Within RPBE, the (100) orthorhombic perovskite ZrSrO₃ surface (Pnma) is found to have an adsorption energy of H by RPBE of 1.06 eV.